Rb<sub>3</sub>Rh<sub>2</sub>I<sub>9</sub> (#160) by vdW-DF-cx => formation energy per atom -0.77 eV/atom
Al<sub>7</sub>O<sub>9</sub> (#12) by DFT (r2SCAN) => formation energy per atom -2.97 eV/atom
VMn<sub>2</sub>C<sub>2</sub> (#63) by DFT (r2SCAN) => formation energy per atom -0.15 eV/atom
Cu<sub>3</sub>PaSe<sub>4</sub> (#215) by r2SCAN+rVV10 => formation energy per atom -0.46 eV/atom
MnIr2Be (Fm-3m) by DFT (r2SCAN) => formation energy per atom -0.47 eV/atom
Zn<sub>16</sub>PbSn<sub>7</sub>Si<sub>8</sub>P<sub>32</sub> (#81) by r2SCANh => formation energy per atom -0.33 eV/atom
Bi<sub>9</sub>VO<sub>16</sub> (#85) by DFT (r2SCAN) => formation energy per atom -1.48 eV/atom
Al<sub>5</sub>As<sub>3</sub>S<sub>3</sub> (#26) by r2SCAN+rVV10 => formation energy per atom -0.87 eV/atom